According to TM, NbMoCo2Si2 (Pmn21) has a density of states within about 0.4 eV of the Fermi level of 0.615 states/eV per atom.